DFT results

When tetragonal MnO$_6$Ti$_2$ [P4$_2$/mnm, No. 136] is calculated with r²SCAN+U, the net magnetic moment μ is 0.00 μ_B/atom.
We ran DFT-PBEsol on Y4GeSe3 [I4/mmm] and found that its net magnetic moment μ is 0.00 μ_B/atom.
When hcp Cd [P63/mmc] is calculated with r²SCAN+rVV10, the net magnetic moment μ is 0.00 μ_B/atom.
We ran DFT-r2SCAN on cubic AlBe$_4$Ir [F-43m, No. 216] and found that its net magnetic moment μ is 0.00 μ_B/atom.
When perovskite-type BLuRh$_3$ is calculated with DFT-r2SCAN (remark: the magnetic order is undecided), the net magnetic moment μ is 0.09 μ_B/atom.
We ran DFT-r2SCAN on tetragonal GaPd$_3$ [I4/mmm, No. 139] and found that its net magnetic moment μ is 0.00 μ_B/atom.
When cubic InLu$_3$O [Pm-3m, No. 221] is calculated with DFT-r2SCAN, the net magnetic moment μ is 0.00 μ_B/atom.
We ran rev-vdW-DF2 on monoclinic Mo$_{15}$O$_{64}$SZr$_8$ [Cm, No. 8] and found that its net magnetic moment μ is 0.00 μ_B/atom.
We ran DFT-r2SCAN on monoclinic LaMgO$_6$SbSr [Pc, No. 7] and found that its net magnetic moment μ is 0.00 μ_B/atom.
We ran r²SCAN+rVV10 on BiIn3Te2 [P3m1] and found that its net magnetic moment μ is 0.00 μ_B/atom.
When triclinic Al$_{24}$MnO$_{48}$Y$_7$ [P1, No. 1] is calculated with DFT-r2SCAN (remark: the magnetic order is undecided), the net magnetic moment μ is 0.05 μ_B/atom.
We ran r²SCAN+rVV10 on Ta4BTe8 [Pbam] and found that its net magnetic moment μ is 0.00 μ_B/atom.
When La3InN [Cmcm] is calculated with DFT-r2SCAN, the net magnetic moment μ is 0.00 μ_B/atom.
When orthorhombic CuIn$_5$Rh$_6$ [Cmmm, No. 65] is calculated with DFT-r2SCAN, the net magnetic moment μ is 0.00 μ_B/atom.
When tetragonal F$_6$Mg$_4$O [P4$_2$/nmc, No. 137] is calculated with DFT-r2SCAN, the net magnetic moment μ is 0.00 μ_B/atom.
When rhombohedral Ni$_7$Pr$_2$ [R-3m, No. 166] is calculated with DFT-r2SCAN (remark: 4f moments left out), the net magnetic moment μ is 0.18 μ_B/atom. When Ni7Pr2 (phase not stated) is measured, the saturation moment per atom is 0.484 μB (probably not fully saturated).
We ran DFT-PBEsol on LaAuO3 [Pbcm] and found that its net magnetic moment μ is 0.00 μ_B/atom.
We ran r²SCAN+rVV10 on Sc5HfN4 [C2/m] and found that its net magnetic moment μ is 0.00 μ_B/atom.
We ran DFT-r2SCAN on triclinic Ba$_5$Ir$_4$O$_{18}$Sn [P1, No. 1] (remark: the magnetic order is undecided) and found that its net magnetic moment μ is 0.14 μ_B/atom.
When tetragonal Ta$_5$W$_4$ [I4/mmm, No. 139] is calculated with r²SCAN+rVV10, the net magnetic moment μ is 0.00 μ_B/atom.
We ran r²SCAN+rVV10 on tetragonal Ge$_2$HgSb$_4$Zn [I-4, No. 82] and found that its net magnetic moment μ is 0.00 μ_B/atom.
We ran DFT-r2SCAN on monoclinic Bi$_2$MnO$_6$Sc [C2/c, No. 15] and found that its net magnetic moment μ is 0.00 μ_B/atom.
When CaHgPb [P63/mmc] is calculated with r²SCAN+rVV10, the net magnetic moment μ is 0.00 μ_B/atom.
When orthorhombic NiO$_6$Pt$_3$ [Cmmm, No. 65] is calculated with r²SCAN+U, the net magnetic moment μ is 0.00 μ_B/atom.